Simulation summary

Formula & Space group & Theory & Remark & Result \\
\hline
C10H12O14Y2 & P-1 & r2SCAN+rVV10 & - & electron density of states mass 24 m_e; effective density of conduction states at 300 K 3e+21 per cm³; distance to the next conduction band 1.15 eV; hole mass 5.5 m_e; hole density of states mass 5.9 m_e; effective density of valence states at 300 K 3.6e+20 per cm³ \\
AgTa3S6 & P6_3/mcm & r²SCAN & - & mean Bader basin volume (Ag) 18.7 Å³; mean Bader basin volume (Ta) 12.9 Å³; mean Bader basin volume (S) 23.5 Å³ \\
ZrTiTe & Pnma & r²SCAN & - & absorption of a small sphere in water (400 to 700 nm) 15 μm²/μm³; absorption of a small sphere in water (700 to 1350 nm) 5.0 μm²/μm³ \\
Li4MnFe3O8 & C2/m & r2SCAN+U & Some of its fitted couplings may be false, so none of these values can be relied on & Neel temperature 84 K; mean field temperature 182 K; Curie Weiss temperature -23 K; magnon bandwidth 34 meV; fastest magnon speed 1.3 km/s; slowest magnon speed 0.54 km/s \\